Simulation summary

According to r²SCAN+rVV10, a neutral Se_S center in triclinic ZnIn2SSe3 (P1, #1) (35 atoms per supercell, pure elements as reference) has an energy of formation of 0.23 eV. At the r²SCAN+D4 level, a 2D sheet of monoclinic Ga4Se3S (Cm, #8) (1-layer slab) shows a calculated electronic band gap of 2.55 eV. At the PBEsol level, tetragonal Rb4SSe (P4/mmm, #123) shows a compression modulus of 16 GPa. At the PET-MAD-S 1.6 (machine-learned potential) level, a monoclinic Cs2Li3At5(010) slab (C2/m, #12) (7.2-Å-thick slab) shows an E_surf of 0.13 J/m^2.